Si [Fd-3m], ordered alloy with B on 1 of 32 Si sites, neutral Si31B cell of symmetry I-43m
functional: DFT-r2SCAN
remark: good to about 1 Å³
(V_alloy − V_host) per B atom: -18.0 Å^3